Simulation summary

monoclinic SiSn (Pm) by PBE → average bond length from Sn to its 4 closest atoms 2.705 Å
monoclinic SnGe<sub>2</sub>Si<sub>21</sub> (Cm) by PBEsol → average bond length from Sn to its 4 closest atoms 2.539 Å, average bond length from Ge to its 4 closest atoms 2.377 Å